Simulation summary

## Fr2CdTe2 in Ibam
PBEsol results
wavenumber of the lowest-lying optical phonon at the Brillouin zone centre (negative if imaginary): 30.66 cm^-1
mean clamped-ion dielectric constant: 5.151
directionally averaged long-wavelength refractive index: 2.270

## BaSrCa2O2Te2 in P3m1
PBEsol results
wavenumber of the lowest-lying optical phonon at the Brillouin zone centre (negative if imaginary): 45.97 cm^-1
mean clamped-ion dielectric constant: 4.834
directionally averaged long-wavelength refractive index: 2.199
optical anisotropy Δn (ne − no): -0.043

## K2VBr3F in Immm
r²SCAN results
remark: not the ground state
wavenumber of the lowest-lying optical phonon at the Brillouin zone centre (negative if imaginary): 49.29 cm^-1

## Ta4CuAg2 in Cmmm
PBEsol results
wavenumber of the lowest-lying optical phonon at the Brillouin zone centre (negative if imaginary): 65.09 cm^-1

## CdHgSeTe in Pm, [001] axis strained uniaxially by +1.6%
MACE-MPA-0 (machine-learned potential) results
wavenumber of the lowest-lying optical phonon at the Brillouin zone centre (negative if imaginary): 22.62 cm^-1

## InGa4P3As2 in R3m, +1.5% strain along [11-20], no Poisson relaxation
SevenNet-0+D3(BJ) (machine-learned potential) results
wavenumber of the lowest-lying optical phonon at the Brillouin zone centre (negative if imaginary): 39.11 cm^-1

## In3Ga2Al2As7 in R3m
PET-OMAD-S+D3(BJ) (machine-learned potential) results
wavenumber of the lowest-lying optical phonon at the Brillouin zone centre (negative if imaginary): 26.15 cm^-1

## MgLa2Al in Fm-3m, at the lattice parameters of MgY2Al
SG4 results
wavenumber of the lowest-lying optical phonon at the Brillouin zone centre (negative if imaginary): 144.5 cm^-1

## AgCuHgGeS4 in I-4
r²SCAN results
wavenumber of the lowest-lying optical phonon at the Brillouin zone centre (negative if imaginary): 31.44 cm^-1
lattice contribution to the thermal conductivity normal to the c axis at 300 K: 1.117 W/m-K

## beta-Sn in I41/amd, -2% biaxial strain in the (110) plane
GFN1-xTB (tight binding) results
wavenumber of the lowest-lying optical phonon at the Brillouin zone centre (negative if imaginary): -54.40 cm^-1

## monoclinic gallium(III) sulfide in Cc, under 2 GPa pressure
PBEsol results
wavenumber of the lowest-lying optical phonon at the Brillouin zone centre (negative if imaginary): 67.19 cm^-1
mean clamped-ion dielectric constant: 6.587
directionally averaged long-wavelength refractive index: 2.567
experimental value: Ga2S3 (γ, F-43m) at ambient pressure: electronic permittivity 5.8 (298 K, infrared reflectivity)

## PtTa2S4Se2 in C2/m
r2SCAN+D3(BJ) results
wavenumber of the lowest-lying optical phonon at the Brillouin zone centre (negative if imaginary): 59.93 cm^-1

## KAuSe2 in P4/mbm, -3% biaxial strain in the (100) plane, other dimensions held
BEEF-vdW results
wavenumber of the lowest-lying optical phonon at the Brillouin zone centre (negative if imaginary): 24.53 cm^-1

## A15 vanadium-gallium, +1.5% (001) biaxial strain
r²SCAN results
wavenumber of the lowest-lying optical phonon at the Brillouin zone centre (negative if imaginary): 11.58 cm^-1

## In4N3P in Pm
PBEsol results
wavenumber of the lowest-lying optical phonon at the Brillouin zone centre (negative if imaginary): 58.18 cm^-1

## Pt4AlGa3Ge4 in P-43m, [001] axis strained uniaxially by +1%
r²SCAN results
wavenumber of the lowest-lying optical phonon at the Brillouin zone centre (negative if imaginary): 81.94 cm^-1

## 9R-zinc sulfide in R3m
r²SCAN results
wavenumber of the lowest-lying optical phonon at the Brillouin zone centre (negative if imaginary): 65.98 cm^-1
mean clamped-ion dielectric constant: 5.400
directionally averaged long-wavelength refractive index: 2.324
optical anisotropy Δn (ne − no): 0.015
experimental value: ZnS (cubic, F-43m): refractive index 2.36 (polycrystal, at 600 nm, CVD, hot isostatically pressed, multispectral grade); ZnS (phase not stated): electronic permittivity 5.1 (from n squared); ZnS (wurtzite, P63mc): size of the birefringence 0.004 (single crystal, at 1400 nm)

## Rh2CuZn3 in Cmmm, at the lattice parameters of Rh2AgZn3
PBEsol results
wavenumber of the lowest-lying optical phonon at the Brillouin zone centre (negative if imaginary): 61.59 cm^-1

## AuZn2AlTe4 in I-42m
HISS results
wavenumber of the lowest-lying optical phonon at the Brillouin zone centre (negative if imaginary): 40.19 cm^-1

## NiCu2Sn2 in P-6m2
PBEsol results
wavenumber of the lowest-lying optical phonon at the Brillouin zone centre (negative if imaginary): 88.05 cm^-1

## GaAl3P3Sb in Cm, at 4 GPa
r²SCAN results
wavenumber of the lowest-lying optical phonon at the Brillouin zone centre (negative if imaginary): 59.88 cm^-1

## LaIrH6 in R-3m, +1.2% biaxial strain in the (11-20) plane
r²SCAN results
wavenumber of the lowest-lying optical phonon at the Brillouin zone centre (negative if imaginary): 64.30 cm^-1
mean clamped-ion dielectric constant: 6.083
directionally averaged long-wavelength refractive index: 2.466

## ScGaAl2N4 in P4mm
PBEsol results
wavenumber of the lowest-lying optical phonon at the Brillouin zone centre (negative if imaginary): 149.0 cm^-1

## Pd2Ni in I4/mmm, +3% strain along [001], no Poisson relaxation
SevenNet-l3i5 (machine-learned potential) results
remark: doubtful: it relaxed to a cell whose proportions differ from the given one's by over 8%
wavenumber of the lowest-lying optical phonon at the Brillouin zone centre (negative if imaginary): 110.3 cm^-1